Calculated properties

Formula, Case, Theory, Remark, Result
the first intermediate in the aqueous cleavage of the Si-O bond of Si(OH)F2-OH by HF2⁻, "3 further explicit waters, etchant at 1 mol/L, associative path; at this point: adduct", B3LYP-D4/C-PCM, -, r(Si–O_leaving) 1.681 Å
3rd TS for Si-O cleavage with HF2⁻(aq) as the etching species and the Si(OSiH3)3-OH cluster standing in for SiO2, "3 further explicit waters, etchant at 1 mol/L, associative path; at this point: Si-O breaks", B3LYP-D4/C-PCM, -, r(Si–O_leaving) 2.297 Å; magnitude of the imaginary wavenumber 139 cm^-1
the first transition state in the aqueous cleavage of the Si-O bond of Si(OSiH3)(CH3)2-OSiH3 (a cluster model of a low-k organosilicate) by water, "3 further explicit waters, in pure water, associative path; at this point: Si-O forms", B3LYP-D4/C-PCM, -, "r(Si–O_leaving) 1.767 Å; magnitude of the imaginary wavenumber 93 cm^-1; length of the partially formed Si-O bond 1.947 Å; ∠(forming bond, bond to LG) 80 degrees"
the second intermediate in the aqueous cleavage of the Si-O bond of SiF2-O in the ring SiF2O(SiH2O)4 (a cluster model of SiO2) by HF with H3O⁺, "3 further explicit waters, etchant at 1 mol/L, its parts already together, associative path; at this point: adduct", B3LYP-D4/C-PCM, -, r(Si–O_leaving) 1.888 Å
intermediate in the aqueous cleavage of the Si-O bond of Si(OH)3-OB(OH)2 (a cluster model of borosilicate glass) by F⁻, "3 further explicit waters, etchant at 1 mol/L, associative path; at this point: adduct", B3LYP-D4/C-PCM, -, r(Si–O_leaving) 1.726 Å; Si-F bond length (entering group) 1.757 Å; entering group–reaction centre–leaving group bond angle 178 degrees
the intermediate in the aqueous cleavage of the Si-O bond of Si(OH)2F-OSi(OH)3 (a cluster model of SiO2) by F⁻, "3 further explicit waters, etchant at 1 mol/L, associative path; at this point: adduct", B3LYP-D4/C-PCM, -, r(Si–O_leaving) 1.650 Å
the first transition state in the aqueous cleavage of the Si-O bond of Si(CH3)3-OSi(CH3)2(OSi(CH3)3) by OH⁻, "3 further explicit waters, etchant at 1 mol/L, associative path; at this point: Si-O forms", B3LYP-D4/C-PCM, -, "r(Si–O_leaving) 1.767 Å; magnitude of the imaginary wavenumber 56 cm^-1; length of the partially formed Si-O bond 2.189 Å; ∠(forming bond, bond to LG) 177 degrees"
gas-phase reaction Si(CH3)3(NHSi(CH3)3) + B(OH)(OSiH3)2 → Si(CH3)3(OB(OSiH3)2) + Si(CH3)3(NH2), second reactant: a molecular model of boron's hydroxyl; surface modeled: silica, ωB97X-D3(BJ), -, distance between the newly bonded Si and O atoms in the first product 1.68 Å; Mayer bond order of the first product's new silicon–oxygen bond 1.01; Hirshfeld partial charge on Si at the reaction center of the first product 0.46 e; length of the newly formed H–N bond in the second product 1.01 Å; H–N Mayer bond order in the second product (new bond) 0.95
second transition state in the aqueous cleavage of the Si-O bond of Si(CH2Cl)(OH)2-OSiH3 (a cluster model of a low-k film or a silane's monolayer) by HF, "3 further explicit waters, etchant at 1 mol/L, associative path; at this point: H transfer", B3LYP-D4/C-PCM, -, r(Si–O_leaving) 1.869 Å; magnitude of the imaginary wavenumber 419 cm^-1
second intermediate in the aqueous cleavage of the Si-O bond of SiF3-OB(OH)3⁻ (a cluster model of borosilicate glass) by acid hydrolysis with H3O⁺, "3 further explicit waters, etchant at 1 mol/L, associative path; at this point: adduct", B3LYP-D4/C-PCM, -, r(Si–O_leaving) 1.633 Å
first saddle point on the reaction path for Si–O bond rupture by H2SO4 in water-solvated Si(OSiH3)F2-OSiH3 (cluster model for SiO2), "3 further explicit waters, etchant at 1 mol/L, its parts already together, associative path; at this point: Si-O forms", B3LYP-D4/C-PCM, -, "r(Si–O_leaving) 1.629 Å; magnitude of the imaginary wavenumber 133 cm^-1; length of the partially formed Si-O bond 2.261 Å; ∠(forming bond, bond to LG) 84 degrees"
the second transition state in the aqueous cleavage of the Si-O bond of Si(OSiH3)2(OH)-OH (a cluster model of SiO2) by HF2⁻, "3 further explicit waters, etchant at 1 mol/L, associative path; at this point: 2 H transfers", B3LYP-D4/C-PCM, -, r(Si–O_leaving) 1.769 Å; magnitude of the imaginary wavenumber 601 cm^-1
third transition state in the aqueous cleavage of the Si-O bond of Si(OH)F2-OSiH3 (a cluster model of SiO2) by F⁻, "2 further explicit waters, etchant at 1 mol/L, associative path; at this point: Si-O breaks and 2 H transfers", B3LYP-D4/C-PCM, -, r(Si–O_leaving) 1.875 Å; magnitude of the imaginary wavenumber 781 cm^-1
first transition state in the aqueous cleavage of the Si-O bond of Si(CH3)(OH)2-OSiH3 (a cluster model of a low-k organosilicate) by F⁻ with NH4⁺, "3 further explicit waters, etchant at 1 mol/L, its parts already together, associative path; at this point: Si-F forms", B3LYP-D4/C-PCM, -, "r(Si–O_leaving) 1.678 Å; magnitude of the imaginary wavenumber 146 cm^-1; length of the partially formed Si-F bond 2.230 Å; ∠(forming bond, bond to LG) 173 degrees"
third intermediate in the aqueous cleavage of the Si-O bond of Si(NHSiH3)2(OH)-OSiH3 (a cluster model of silicon oxynitride) by H3PO4, "3 further explicit waters, etchant at 1 mol/L, associative path; at this point: adduct", B3LYP-D4/C-PCM, -, r(Si–O_leaving) 1.708 Å
second transition state in the aqueous cleavage of the Si-O bond of Si(OSiH3)2(CH3)-OSiH3 (a cluster model of a low-k organosilicate) by NH2OH (by its O), "3 further explicit waters, etchant at 1 mol/L, associative path; at this point: Si-O breaks and H transfer", B3LYP-D4/C-PCM, -, r(Si–O_leaving) 2.429 Å; magnitude of the imaginary wavenumber 138 cm^-1
first intermediate in the aqueous cleavage of the Si-O bond of Si(OH)3-OAl(OH)3⁻ (a cluster model of a silicate of Al) by HF2⁻, "3 further explicit waters, etchant at 1 mol/L, associative path; at this point: adduct", B3LYP-D4/C-PCM, continuum solvation is poor at so high a charge, r(Si–O_leaving) 1.635 Å; Si-F bond length (entering group) 1.801 Å; entering group–reaction centre–leaving group bond angle 92 degrees
fourth transition state in the aqueous cleavage of the Si-O bond of SiF3-OSi(OH)3 (a cluster model of SiO2) by F⁻ with NH4⁺, "3 further explicit waters, etchant at 1 mol/L, its parts already together, associative path; at this point: H transfer", B3LYP-D4/C-PCM, -, r(Si–O_leaving) 1.871 Å; magnitude of the imaginary wavenumber 527 cm^-1
first intermediate in the aqueous cleavage of the Si-O bond of SiF3-OGe(OH)3 (a cluster model of SiGe's oxide) by F⁻, "3 further explicit waters, etchant at 1 mol/L, associative path; at this point: adduct", B3LYP-D4/C-PCM, -, r(Si–O_leaving) 1.649 Å
the second intermediate in the aqueous cleavage of the Si-O bond of SiF3-OSi(OH)3 (a cluster model of SiO2) by H2SO4, "3 further explicit waters, etchant at 1 mol/L, its parts already together, associative path; at this point: adduct", B3LYP-D4/C-PCM, -, r(Si–O_leaving) 1.717 Å
second transition state in the aqueous cleavage of the Si-O bond of Si(OH)2(O⁻)-OSiH3 (a cluster model of SiO2 in an alkali) by water (helped by H3PO4), "3 further explicit waters, etchant at 1 mol/L, associative path; at this point: H transfer", B3LYP-D4/C-PCM, -, r(Si–O_leaving) 1.745 Å; magnitude of the imaginary wavenumber 485 cm^-1